First-principles data

Compound; Theory; Remark; Theoretical insulator band gap [eV]
a-B0.7La0.3O1.09N0.27/GaN insulator-semiconductor interface; dielectric-dependent PBE0; a learned potential made the glass; 6.359
a-Zr0.9Ga0.1O1.95/GaP insulator-semiconductor interface; dielectric-dependent PBE0; "a learned potential made the glass; this method failed its lab check"; 5.646
amorphous Ta0.9Ga0.1O2.4 on monolayer WSe2; dielectric-dependent PBE0; "a learned potential made the glass; this method failed its lab check"; 5.656
a-Ta2O5/monolayer MoSe2 insulator-semiconductor interface; dielectric-dependent PBE0; "a learned potential made the glass; this method failed its lab check"; 5.679
a-Be0.8Al0.2O1.1/InGaAs2 insulator-semiconductor interface; dielectric-dependent PBE0; "a learned potential made the glass; this method failed its lab check"; 8.001
a-Be0.5Hf0.5O0.91N0.39/monolayer MoS2 insulator-semiconductor interface; dielectric-dependent PBE0; "a learned potential made the glass; this method failed its lab check"; 4.783
a-Lu0.6Hf0.4O1.24N0.31/Ge7Sn insulator-semiconductor interface; dielectric-dependent PBE0; "a learned potential made the glass; this method failed its lab check"; 4.579
amorphous Y0.6Hf0.4O1.46N0.16 on monolayer WS2; dielectric-dependent PBE0; "a learned potential made the glass; this method failed its lab check"; 5.151